Computed values

When a Sn–N defect pair (Sn_{Ga}–N_{As}) in zincblende GaAs (charge 0, spin 1/2, about C3v symmetry, nucleus: As with 3 Ga at 2.45 to 2.46 Å and 1 Sn at 2.67 Å, 4.31 Å from the atom with the most spin, mean of 3 alike) is calculated with PBEsol on HSE06 geometries (remark: a mean over unlike nuclei or directions; the isotropic part lacks core polarization; in a test radical the isotropic part was over 25% off the all-electron value), the isotropic hyperfine coupling to arsenic-75 is 104 MHz and the axial component T of the As-75 hyperfine tensor (A∥ = a_iso + 2T) is 21.5 MHz.